K2ZnSiSe4 (I-42m) by r2SCAN → calculated band gap 2.88 eV
Ba3V2O8 (R-3m) by DD-RSH-CAM with spin-orbit coupling → calculated band gap 7.21 eV [experiment: optical gap 4.0 eV (rhombohedral, fundamental absorption boundary, optical absorption)]
Th3ZrO8 (R-3m) by HSE06 → calculated band gap 5.60 eV
W9Al (P4/mmm) by r2SCAN → calculated band gap 0.00 eV